crystal & theory & remark & segregation energy from its most stable site in bulk Cu (negative if bound) [eV] \\
\hline
diffusion of Cd along the fcc Cu Σ5 (310)[001] symmetric tilt GB & PBEsol & the same calculation in r2SCAN missed its lab check & -1.01 \\